Calculated properties

According to rev-vdW-DF2//r2SCAN+rVV10, the reaction Ni(C2H5)* + F* + C2H6(g) → Ni(C2H5)2* + HF(g) at a top Ni atom (originally bonded to 5 F) on NiF2(110) (1.20 nm² cell) (remark: not checked against measurements; electrons also move or pair; its electronic state is in doubt) has an energy change on ligand uptake of 1.66 eV. At the HSE06-D3(BJ)//r2SCAN+rVV10 level, the reaction Ag* + Cl* + HBr(g) → AgBr* + HCl(g) at a top Ag atom (originally bonded to 4 Cl) on (100) AgCl surface (1.81 nm² surface cell) (remark: not checked against measurements; the whole slab distorted, so it may not be the real surface) shows an energy change on ligand uptake of -0.35 eV. At the rev-vdW-DF2//r2SCAN+rVV10 level, the reaction Sc(acnac)* + F* + Hacnac(g) → Sc(acnac)2* + HF(g) (acnac = 4-iminopent-2-en-2-olate) at a top Sc atom (originally bonded to 5 F) on fivefold site on the (100) surface of ScF3 (1.62 nm² surface cell) (remark: not checked against measurements; a state may be metastable; includes a rearrangement of the surface) shows an energy change on ligand uptake of 0.93 eV. At the RPBE//r2SCAN+rVV10 level, the reaction HfI2* + F* + HI(g) → HfI3* + HF(g) at the added Hf atom (originally bonded to 6 F) on HfF4(100) carrying one additional HfF4 formula unit (1.52 nm² surface cell) (remark: not checked against measurements) shows an energy change on ligand uptake of 0.60 eV. According to RPBE//r2SCAN+rVV10, the reaction Al(SCH3)2* + CH3SH(g) → Al(SCH3)3* + H* (on O) at a top Al atom (originally bonded to 3 O) on clean (0001) facet of α-Al2O3 (1.37 nm² surface cell) (remark: not checked against measurements) has an energy change on ligand uptake of -1.70 eV. At the r2SCAN+rVV10 level, the reaction Zn* + F* + CH3OH(g) → Zn(OCH3)* + HF(g) at the added Zn atom (originally bonded to 5 F) on ZnF2(110) carrying one additional ZnF2 formula unit (1.65 nm² surface cell) (remark: not checked against measurements) shows an energy change on ligand uptake of 0.09 eV. According to RPBE//r2SCAN+rVV10, the reaction Zr(NMe2)2* + F* + HNMe2(g) → Zr(NMe2)3* + HF(g) at a top Zr atom (originally bonded to 6 F) on amorphous ZrF4 (1.39 nm² cell) (remark: not checked against measurements; a state may be metastable; one site of one small amorphous model) has an energy change on ligand uptake of 1.33 eV. According to HSE06-D3(BJ)//r2SCAN+rVV10, the reaction Fe* + F* + Hacac(g) → Fe(acac)* + HF(g) at a top Fe atom (originally bonded to 5 F) on fivefold site on the (01-12) surface of FeF3 (1.33 nm² surface cell) (remark: not checked against measurements) has an energy change on ligand uptake of -0.74 eV. According to r2SCAN+rVV10, the reaction Zr(tfac)2* + Htfac(g) → Zr(tfac)3* + H* (on O) (tfac = trifluoroacetylacetonate) at a top Zr atom (originally bonded to 6 O) on bare m-ZrO2(-111) surface (1.33 nm² surface cell) (remark: not checked against measurements; a state may be metastable; crowded by its periodic images; the last uptake includes an O atom's return to its site) has an energy change on ligand uptake of -0.42 eV.